First-principles data

Te4O4Se3S (Cm); MACE-MPA-0+D3(BJ) (machine-learned potential); volume: 21.0 Å³/atom
rhombohedral Fr-K-Au-Bi compound FrK2Au3Bi2 (R-3m); PBEsol; bulk modulus: 21 GPa
orthorhombic calcium nickel phosphide (CaNi2P4) (Fddd), (100) face, 5.1 Å film; HSE06; density of states within about 0.2 eV of the Fermi level: 0.321 states/eV per atom
tetragonal potassium rhodium phosphide (KRh2P2) (I4/mmm), (101) face, 3.7 Å film; LDA (remark: doubtful: it includes the strain energy of another functional's geometry); surface energy: 1.23 J/m2
TiRuAl2 (F-43m), neutral Ti-on-Ru antisite, 32-atom cell, from the pure elements; HSE06 (remark: doubtful: it includes the strain energy of another functional's geometry); defect formation energy: 2.82 eV
monoclinic scandium hafnium telluride (ScHf3Te8) (C2/m), 2D slab, 2 layers; r2SCAN-L (remark: doubtful); work function: 5.44 eV
orthorhombic platinum nickel germanide (Pt5NiGe4) (Amm2), neutral Pt vacancy (site 3 of 3), 30-atom cell; EV93; density of states within about 0.4 eV of the Fermi level: 0.397 states/eV per atom
orthorhombic tungsten phosphide (WP2) (Cmc2_1), P-site Te (4-fold site), 1 in 24; r2SCAN+SOC; density of states within about 0.4 eV of the Fermi level: 0.178 states/eV per atom